Simulation summary

Calculations on CaCuCrF6 (P-31c) with DFT-r2SCAN yield a net spin moment of 0.33 Bohr magnetons per atom.
With DFT-PBE, we obtain for MnLi2F6 (P-31m) a net spin moment of 0.33 Bohr magnetons per atom.
Calculations on Fe2Sr3O5 (Immm) with optB86b-vdW yield a net spin moment of 0.50 Bohr magnetons per atom.
With DFT-r2SCAN, we obtain for TiVP2 (Imm2) (+1.6% biaxial strain in the (010) plane) a net spin moment of 0.21 Bohr magnetons per atom.
Calculations on CoCdRbF6 (Imma) with DFT-r2SCAN yield a net spin moment of 0.00 Bohr magnetons per atom.
Calculations on wolframite-type WNiO4 (+1% strain applied along the [100] axis) with r2SCAN+rVV10 (remark: not the ground state) yield a net spin moment of 0.33 Bohr magnetons per atom.
With LAK, we obtain for Pd3FeMn2 (Pmmm) (remark: not the ground state) a net spin moment of 2.04 Bohr magnetons per atom.
With DFT-PBE, we obtain for SnNi3 (R-3m) (in the unit cell of Ni3Fe) a net spin moment of 0.18 Bohr magnetons per atom.
With DFT-PBE, we obtain for BiPbMnBa (Imm2) (+1.2% strain applied along the [001] axis) a net spin moment of 0.02 Bohr magnetons per atom.
Calculations on FeLiCs4Br8 (P4/mmm) (under biaxial strain of +4.5% in the (001) plane, other dimensions fixed) with DFT-PBEsol yield a net spin moment of 0.21 Bohr magnetons per atom.
Calculations on CoKO2 (I-4) ((001) biaxial strain, ε = -0.75%) with PBEsol+U yield a net spin moment of 0.00 Bohr magnetons per atom.
Calculations on MnCs2Se2 (Ibam) with WC yield a net spin moment of 1.00 Bohr magnetons per atom.
With DFT-r2SCAN, we obtain for SrGdCu10 (P6/mmm) a net spin moment of 0.61 Bohr magnetons per atom.
Calculations on VCaS3 (P4mm) with MS2 yield a net spin moment of 0.21 Bohr magnetons per atom.
With DFT (LDA), we obtain for TiCo2Al2 (I4/mmm) a net spin moment of 0.46 Bohr magnetons per atom.
Calculations on VNbS2Se2 (P3m1) (P = 1.5 GPa) with LDA (VWN) yield a net spin moment of 0.09 Bohr magnetons per atom.